Calculated properties

Compound & System & Theory & Remark & Result \\
\hline
alpha-BrHfN & neutral missing bromine atom, 24 atoms per supercell, pure elements as reference & SevenNet-l3i5 (machine-learned potential) & doubtful: it includes the strain energy of another functional's geometry & E$_{form}$ 2.71 eV \\
BaTe & (110)-oriented film, ~10 Å thick, outermost Ba replaced by Cd & LDA & - & electron affinity (EA) 5.50 eV \\